r2SCAN+rVV10 run on pyridine adsorbed on bare tetragonal SrTiO3(001), SrO-ended, coverage 0.83 per nm², intact (remark: the real surface's reconstruction is left out) finished: shortest N-Sr bond length between adsorbate and surface = 2.78 Å
harmonic transition-state theory on r2SCAN+rVV10//rev-vdW-DF2 run on elementary step HCOOH* → CHOH* + O* on Mo(321) precovered with 2.4 cyclopentadienyl groups per nm², 1.67 nm² cell (remark: the same calculation in rev-vdW-DF2 missed its lab check on clean surfaces' barriers; the layer has a lower arrangement that the search missed) finished: log₁₀ of the forward rate constant k_f (s⁻¹) at 200 °C = 9.9, log₁₀ of the forward rate constant k_f (s⁻¹) at 300 °C = 10.4, log₁₀ of the forward rate constant k_f (s⁻¹) at 400 °C = 10.8, log10 of the reverse reaction rate per site in s⁻¹ at unit coverages and 300 °C = -0.8
HSE06 hybrid DFT run on F on O's site in amorphous In-Ga oxide (In:Ga = 3:1), mean over 3 sites with 2 In + 1 Ga around the defect's anion (remark: a learned potential made the glass; not checked against measurements; a lower hop is often missed; one hop doesn't show how mobile it is) finished: lowest barrier to a single site-to-site hop of F, q = +1 = 1.70 eV
DD-PBE0 on HSE06 geometries run on monoclinic ZrO2 (space group P2_1/c, No. 14), substitutional Cl on the O site next to substitutional Hf on the Zr site, charge 0, spin 1/2, on the O site with 3 Zr at a mean 2.09 Å, about C1 symmetry, nucleus: Zr with 7 O at 2.06 to 2.30 Å, 3.3 Å from the atom with the most spin (remark: not checked against measurements) finished: ⁹¹Zr quadrupole coupling constant C_Q = -20.7 MHz
r2SCAN meta-GGA run on OsAl (space group Pm-3m, No. 221), Cl at a vacancy of Os near Os on Al's site finished: relaxation volume V_rel calculated with a supercell of 216 lattice sites = 9.1 Å3, shortest defect–Al distance = 2.27 Å, Bader charge of the Cl defect atom = -0.87 e
harmonic transition-state theory on optB88-vdW//rev-vdW-DF2 run on CH3CCH(ads) → CH2CCH(ads) + H(ads) on tetragonal MoSi2(110) (Mo/Si termination) (remark: the same calculation in rev-vdW-DF2 missed its lab check on barriers) finished: log₁₀ of the forward rate constant k_f (s⁻¹) at 200 °C = 3.7, log₁₀ of the forward rate constant k_f (s⁻¹) at 300 °C = 5.3, log₁₀ of the forward rate constant k_f (s⁻¹) at 400 °C = 6.4, log10 of the reverse reaction rate per site in s⁻¹ at unit coverages and 300 °C = 9.0, base-10 logarithm of the reactive sticking coefficient at 300 °C = 0.0
CCSD(T)//ωB97X-D3(BJ) run on gas-phase dissociative ionization e⁻ + AlMe2(StBu) → AlMe2 + StBu⁺ (rearranged) + 2 e⁻ (remark: not checked against measurements) finished: thermochemical threshold E_th(0 K) = 10.48 eV
r2SCAN+rVV10 run on amorphous Zr2Al2O7, reaction Zr-O + H2 → Zr-H + H-O of one molecule with one Zr-O bond, at one 2.21 Å bond picked as typical, with the attacked Zr bonded to 7 O, and the leaving O to 2 Al and 1 Zr at angles of 97° and 139° to the bond (remark: a learned potential made the glass; other bonds change too; the attacked bond doesn't fully break) finished: zero-point vibrational energy correction to the reaction energy (isolated molecule and bare glass as reactants) = 0.27 eV